DFT results

## orthorhombic VCrB4 in Pmma
GGA-PBEsol results
V/N: 7.6 Å^3/atom

## KLiZn3O4 in Cm, +1.5% biaxial strain in the (001) plane, other dimensions held
LDA results
calculated band gap: 1.67 eV

## trigonal Ga6NP4As in P3m1
r²SCAN results
V/N: 19.2 Å^3/atom

## rhombohedral KSmO2 in R-3m
GGA-PBEsol results
density of states N(E) averaged over approximately E_F ± 0.2 eV: 1.584 states/eV per atom
mean magnitude of the group velocity on the Fermi surface: 0.528 10⁵ m/s
degree of spin polarisation around E_F: 100 %
maximum atom-resolved spin moment: 5.032 μ_B

## hexagonal TiMo2TaS8 in P-6m2, +0.8% [1-100] uniaxial strain
GFN1-xTB (tight binding) results
remark: doubtful: it relaxed to a cell whose proportions differ from the given one's by over 8%
V/N: 17.5 Å^3/atom

## hexagonal Hf4AuAsO2 in P-6m2
MACE-MPA-0 (machine-learned potential) results
compression modulus: 140 GPa

## trigonal Zr3NbIn2C2 in P3m1
WC results
density of states N(E) averaged over approximately E_F ± 0.2 eV: 0.361 states/eV per atom

## monoclinic InAl2Ga2P3As2 in Cm
r²SCAN results
heat of formation: -0.54 eV atom⁻¹